compound, space group, case, method, formation enthalpy [eV per atom]
WMoB (W content 75%), I4_1/amd, statistically disordered mixed crystal, DFT-r2SCAN, -0.42
LiNb0.75Ta0.25O3, R3c, statistically disordered mixed crystal, DFT-r2SCAN, -2.83